| formula | space group | method | result |
|---|---|---|---|
| chalcopyrite MgSiAs2 | I-42d | HSE06 + SOC | undoped electrical conductivity over relaxation time along the a axis at 900 K 6.6e-05 ×10¹⁸ per Ω m s; conductivity-to-relaxation-time ratio (undoped, c direction, 900 K) 6.7e-05 ×10¹⁸ per Ω m s |
| Ag5(AsO4)F2 | Amm2, no. 38 | HSE06 + SOC | undoped electrical conductivity over relaxation time along the a axis at 600 K 0.00019 ×10¹⁸ per Ω m s; undoped electrical conductivity over relaxation time along the a axis at 900 K 0.013 ×10¹⁸ per Ω m s; intrinsic σ/τ along b at 600 K 9.9e-05 ×10¹⁸ per Ω m s; intrinsic σ/τ along b at 900 K 0.0068 ×10¹⁸ per Ω m s; conductivity-to-relaxation-time ratio (undoped, c direction, 600 K) 0.00013 ×10¹⁸ per Ω m s; conductivity-to-relaxation-time ratio (undoped, c direction, 900 K) 0.0086 ×10¹⁸ per Ω m s |